We ran PBEsol on the (100) surface plane of CoCuSi$_{2}$ [Pmn2$_{1}$, orthorhombic] (5.1 Å thick layer) and found that its density of states within about 0.2 eV of the Fermi energy is 0.482 states/eV per atom.
When the (10-10) surface of Zr2CAl MAX phase [P63/mmc] (14.2 Å film) is calculated with PBEsol, the density of states within about 0.2 eV of the Fermi energy is 0.527 states/eV per atom.
When the (110) surface plane of GeMoSi [I4mm, tetragonal] (9.2 Å thick layer) is calculated with revPBE, the density of states within about 0.2 eV of the Fermi energy is 0.517 states/eV per atom.
We ran PBE on the (001) surface of rock-salt SnP [Fm-3m] (5.6 Å film) and found that its density of states within about 0.2 eV of the Fermi energy is 0.357 states/eV per atom.
We ran vdW-DF-cx on a sheet of WMoVS6 [Cm] (1 layer) and found that its density of states within about 0.2 eV of the Fermi energy is 0.447 states/eV per atom.
When a sheet of CuSnO2 [P4mm] (2 layers) is calculated with PBEsol+D3(BJ) (remark: doubtful), the density of states within about 0.2 eV of the Fermi energy is 0.334 states/eV per atom.
We ran PBEsol on the (111) surface of RhAl3 [Pm-3m] (11.1 Å film) and found that its density of states within about 0.2 eV of the Fermi energy is 0.322 states/eV per atom.
When the (100) surface plane of Ge$_{2}$IrNiTi$_{2}$ [Pmn2$_{1}$, orthorhombic] (7.7 Å thick layer) is calculated with PBEsol, the density of states within about 0.2 eV of the Fermi energy is 0.850 states/eV per atom.
When PdSi$_{2}$Ti [Pmn2$_{1}$, orthorhombic] is calculated with WC, the density of states within about 0.2 eV of the Fermi energy is 0.418 states/eV per atom.
We ran r²SCAN on the (11$\bar{2}$0) surface plane of ordered AlP$_{0.5}$As$_{0.5}$ [R$\bar{3}$m, rhombohedral] (12.7 Å thick layer) and found that its density of states within about 0.2 eV of the Fermi energy is 0.279 states/eV per atom.
When the (100) surface plane of FeSi$_{2}$V [P2$_{1}$, monoclinic] (4.6 Å thick layer) is calculated with PBEsol (remark: doubtful), the density of states within about 0.2 eV of the Fermi energy is 0.798 states/eV per atom.
When CNbW [P3m1, trigonal] is calculated with PBEsol, the density of states within about 0.2 eV of the Fermi energy is 0.357 states/eV per atom, the avg. Fermi velocity v$_{F}$ is 6.349 10⁵ m/s, the polycrystalline shear modulus in the Voigt-Reuss-Hill approximation is 159.8 GPa, the aggregate Young's modulus Y (VRH) is 403.3 GPa, the elastic constant C$_{11}$ is 518.6 GPa and the elastic constant C$_{12}$ is 137.1 GPa.
We ran PBE on the (110) surface plane of AlFe$_{2}$Si [Fm$\bar{3}$m, cubic] (3.9 Å thick layer) (remark: doubtful) and found that its density of states within about 0.2 eV of the Fermi energy is 2.174 states/eV per atom.
We ran rev-vdW-DF2 on a 2D form of S$_{4}$SnTi [C2/m, monoclinic] (2L) (remark: doubtful) and found that its density of states within about 0.2 eV of the Fermi energy is 0.148 states/eV per atom.
When a (010) film of TaNb3Ru4 (about 12 Å thick (on the ordered crystal's own axes), with W for the outermost Nb) is calculated with PBE, the density of states within about 0.2 eV of the Fermi energy is 0.816 states/eV per atom.
When the (11$\bar{2}$0) surface plane of WC-type molybdenum monocarbide (5.8 Å thick layer) is calculated with PBEsol, the density of states within about 0.2 eV of the Fermi energy is 0.567 states/eV per atom.
When AgInSn [Amm2] is calculated with r²SCAN (remark: doubtful), the density of states within about 0.2 eV of the Fermi energy is 0.325 states/eV per atom.
When IrTe$_{2}$ (iridium ditelluride) [C2/m, monoclinic] is calculated with optB88-vdW, the density of states within about 0.2 eV of the Fermi energy is 0.242 states/eV per atom.
When Pd$_{2}$Pt$_{3}$ [C2/m, monoclinic] is calculated with WC, the density of states within about 0.2 eV of the Fermi energy is 1.826 states/eV per atom.
When the (11-20) surface of Si2CGe [R3m] (5.0 Å film) is calculated with PBEsol, the density of states within about 0.2 eV of the Fermi energy is 0.302 states/eV per atom.
When the (110) surface of HfZrC2 [P4/mmm] (7.0 Å film) is calculated with PW91, the density of states within about 0.2 eV of the Fermi energy is 0.176 states/eV per atom.
We ran rev-vdW-DF2 on the (010) surface plane of ordered Hf$_{0.5}$Ti$_{0.5}$N [Pmmn, orthorhombic] (6.6 Å thick layer) and found that its density of states within about 0.2 eV of the Fermi energy is 0.371 states/eV per atom.
When the (100) surface plane of AuCuHf$_{2}$Zr$_{2}$ [C2/m, monoclinic] (5.6 Å thick layer) is calculated with PBEsol, the density of states within about 0.2 eV of the Fermi energy is 1.991 states/eV per atom.
When a (10-10) film of TaNbC2 (about 8 Å thick, with P for the outermost C) is calculated with PBEsol, the density of states within about 0.2 eV of the Fermi energy is 0.678 states/eV per atom.
We ran PBE on the (110) surface plane of IrO$_{2}$ (iridium oxide) [P4$_{2}$/mnm, tetragonal] (9.6 Å thick layer) and found that its density of states within about 0.2 eV of the Fermi energy is 0.701 states/eV per atom.
We ran r²SCAN on CoNi$_{2}$Si$_{6}$ [I4/mmm, tetragonal] and found that its density of states within about 0.2 eV of the Fermi energy is 0.144 states/eV per atom.
We ran PBE on C$_{2}$SiW [P6$_{3}$mc, hexagonal] and found that its density of states within about 0.2 eV of the Fermi energy is 0.475 states/eV per atom, its polycrystalline shear modulus in the Voigt-Reuss-Hill approximation is 98.39 GPa, its aggregate Young's modulus Y (VRH) is 256.9 GPa, its elastic constant C$_{11}$ is 389.1 GPa, its elastic constant C$_{12}$ is 132.0 GPa and its elastic constant C$_{13}$ is 121.5 GPa.
When Ta$_{2}$V [Fmmm, orthorhombic] is calculated with PBEsol, the density of states within about 0.2 eV of the Fermi energy is 1.456 states/eV per atom and the avg. Fermi velocity v$_{F}$ is 4.009 10⁵ m/s.
We ran r²SCAN+rVV10 on the (001) surface of alpha-Sr2VO4 [I4/mmm] (6.3 Å film) and found that its density of states within about 0.2 eV of the Fermi energy is 0.373 states/eV per atom, its spin polarization ratio near the Fermi energy is 96.31 % and its largest local magnetic moment (spin contribution) is 0.969 Bohr magnetons.
We ran PBEsol on HfTiSi4 [F222] and found that its density of states within about 0.2 eV of the Fermi energy is 0.338 states/eV per atom.
When the (100) surface plane of PdPtSi$_{2}$ [Pmn2$_{1}$, orthorhombic] (3.5 Å thick layer) is calculated with PBE, the density of states within about 0.2 eV of the Fermi energy is 0.637 states/eV per atom.
When the (100) surface plane of Si$_{2}$TaTi [Cmmm, orthorhombic] (3.6 Å thick layer) is calculated with revPBE (remark: doubtful), the density of states within about 0.2 eV of the Fermi energy is 1.155 states/eV per atom.